{"compound": "gaseous Co(acac)(C2H4)⁻", "system": "doublet, anion of: (acetylacetonato)(ethylene)cobalt", "method": "ωB97X-D3(BJ)", "∠O–Co–O [degrees]": 89}